BEEF-vdW gives PtAu2Zn [Cmm2] a density of states within about 0.4 eV of the Fermi level of 0.310 states/eV per atom.
r2SCAN+rVV10 gives orthorhombic FeAu5 [Cmmm] a density of states within about 0.2 eV of the Fermi level of 0.431 states/eV per atom, a spin polarisation near the Fermi level of -42.33 % and a largest spin moment on one atom of 3.412 μB.
PBEsol predicts that monoclinic LaAs2 [P21/m] has a lowest optical phonon at the zone centre (negative if imaginary) of -62.03 cm⁻¹.
TM predicts that orthorhombic B19 TiNi has a density of states within about 0.2 eV of the Fermi level of 1.082 states/eV per atom and a mean Fermi velocity of 2.735 10⁵ m/s.
PBEsol+SOC gives MoMn4 [I4/m] (remark: doubtful) a net magnetic moment of 2.09 μB/atom.
PBEsol predicts that Cu2CdTiS4 [I-42m] has an elastic constant C33 of 100.3 GPa, an elastic constant C44 of 20.73 GPa, a Poisson's ratio (Hill average) of 0.397, a longitudinal speed of sound in a polycrystal of 4.930 km/s, a transverse speed of sound in a polycrystal of 2.041 km/s and an elastic Debye temperature of 255.5 K.
optB88-vdW predicts that tetragonal ZrTi2Al4 [I4/mmm] has a volume of 17.3 Å³/atom.
LDA predicts that monoclinic KO3 [P21] has a calculated band gap of 0.00 eV.
HSE06 gives orthorhombic Ta3Mn3Ir3Al2Tl [Imm2] (-2.25% isotropic strain within the (001) plane) a volume of 14.2 Å³/atom.
revPBE0 gives rhombohedral Sb2ScAlO6 [R3m] (shear strain of +2.25% between the [1-100] and [0001] directions) a calculated band gap of 5.13 eV.
rev-vdW-DF2 gives hexagonal HfTe2 [P63mc] a calculated band gap of 0.00 eV.
PBEsol gives triclinic ordered AlP0.4Sb0.4As0.2 [P1] a volume of 24.1 Å³/atom.
SevenNet-l3i5+D3(BJ) (machine-learned potential) predicts that monoclinic As2Te3 (-3% [001] uniaxial strain) has an energy relative to the unstrained cell of 1.152 meV/atom and a uniaxial stress, positive in tension of -0.443 GPa.
BLYP gives Cs2PdClBr3 [Amm2] a formation energy of -1.53 eV/atom.
BLYP predicts that rhombohedral Cs3InCl6 [R-3] (remark: doubtful) has a hole mass (harmonic mean over directions) of 4.055 m_e.
HSE06 predicts that orthorhombic MoNiAl [Imma] (remark: doubtful: it includes the strain energy of another functional's geometry) has a formation energy of -0.32 eV/atom.
QSGW predicts that tetragonal CsLiMgTe2 [I-4m2] has a calculated band gap of 4.19 eV.
DD-r2SCANH predicts that monoclinic KInGe2O6 [C2/c] has a calculated band gap of 6.01 eV.
HSE06 gives tetragonal Pb6HgTe7 [I4/mmm] a volume of 33.8 Å³/atom.
r2SCAN gives rhombohedral InB4NAs4 [R3m] (-1.2% isotropic strain within the (10-10) plane) (remark: without LO-TO splitting) a highest zone-center phonon frequency of 968 cm-1.
HSE06+D3(BJ) gives Bi4S4ICl3 [P3m1] a calculated band gap of 2.27 eV.
WC predicts that Ca2PtSe [P4/mmm] (on the lattice of Ba2PtSe) has a calculated smallest direct gap of 0.828 eV.
PBEsol gives trigonal TlCu3S2 [P-3m1] a formation energy of -0.18 eV/atom. Experimentally, TlCu3S2 (C2/m) has a formation enthalpy of -145.8 kJ/mol (298 K, EMF).
r2SCAN predicts that TaNb2Sb3 [I41md] has a formation energy of -0.15 eV/atom.
HSE06 predicts that CaCo2Si2 [I4/mmm] (+3% uniaxial strain along [110]) (remark: without LO-TO splitting) has a highest zone-center phonon frequency of 393 cm-1.
r2SCAN gives hexagonal YAuSi [P-6m2] (remark: doubtful: it relaxed to a cell whose proportions differ from the given one's by over 8%) a lowest optical phonon at the zone centre (negative if imaginary) of 78.59 cm⁻¹.
HSE06 predicts that tetragonal Ta3FeRh2 [P4/mmm] has a formation energy of -0.23 eV/atom.
r2SCAN predicts that orthorhombic SiO2 [Ibam] (-2.4% [100] uniaxial strain) has a calculated band gap of 6.51 eV. Measurements on unstrained SiO2 (phase not stated) find a band gap of 9.0 eV (indirect).
r2SCAN gives CoNiGe4 [R-3m] a density of states within about 0.2 eV of the Fermi level of 0.282 states/eV per atom.
BEEF-vdW gives CsRbSbF5 [Amm2] (remark: doubtful) a hole mass (harmonic mean over directions) of 8.995 m_e.
HSE06 gives tetragonal AgMg2AlTe4 [I-42m] (1.5 GPa) a calculated smallest direct gap of 2.786 eV.
HSE06+D3(BJ) gives trigonal ZnGa2GeO6 [P-3m1] a calculated smallest direct gap of 1.234 eV.